Crystal; Symmetry; Case; Method; IP [eV]
trigonal Sn₃Ge₂Si(112̄0) surface; P3m1; 8.6-Å-thick slab passivated with hydrogen; GGA-PBEsol; 4.5
orthorhombic Ge₃Si₂C(100) surface; Imm2; 3.6 Å thick film; DFT-LDA; 5.2
monoclinic Sb₄S₃Te₃(010) surface; C2/m; 8.2 Å thick film; PW91; 4.9
rhombohedral In₃Ga₂As₃Sb₂(112̄0) surface; R3m; 4.4 Å thick film; SCAN; 5.2
monoclinic ZrO2; P21/c; (001) surface, 8.0 Å film; HSE06@PBE; 8.4
α-LiAlO₂(112̄0) surface; -; 8.4 Å thick film; GGA-PBE; 5.8
GaAlN2; P3m1; (11-20) surface, 9.4 Å film; GGA-PBEsol; 5.9
trigonal GaAl₂Sb₃(112̄0) surface; P3m1; 6.6 Å thick film; DFT-LDA; 4.9
Hf2Zr2TeSe3S4; -; sheet; GGA-PBEsol; 5.5
GaNbO4; Cmmm; (010) surface, 10.0 Å film; r²SCAN; 7.5
monoclinic Ga2S3; Cc; (010) surface, 9.6 Å film; HSE06@PBE; 6.9
HfTiO4; P21/m; (010) surface, 7.7 Å film; HSE03; 8.4